Simulation summary

formula; case; theory; remark; ionization potential change ΔI compared with the bare slab (bulk valence band top to vacuum level, both faces averaged) [eV]
a free-standing (110) film of 6 cation layers cut from tetragonal (P42/nmc) Hf0.5Zr0.5O2; indexed on a 3.6 × 3.6 × 5.2 Å cell, Hf and Zr in alternate planes, with 1 HCl taken up on each face per 26 Å² cell; one-shot HSE06 on r2SCAN+rVV10 orbitals and geometries; "not checked against measurements; it may have no barrier to the lower form; sensitive to the arrangement of H; only metastable"; -0.39
substrate-free ZrO2 film 8 cation layers thick, cut parallel to the (011) plane of the monoclinic P21/c crystal; 38 Å² surface cell, 3 HCl added to each of the top and bottom faces; one-shot HSE06 on r2SCAN+rVV10 orbitals and geometries; "not checked against measurements; sensitive to the arrangement of H"; 1.72
a free-standing (111) film of 5 cation layers cut from monoclinic (P21/c) HfO2; with 3 H2O taken up on each face per 49 Å² cell; one-shot HSE06 on r2SCAN+rVV10 orbitals and geometries; "not checked against measurements; sensitive to the arrangement of H"; -0.69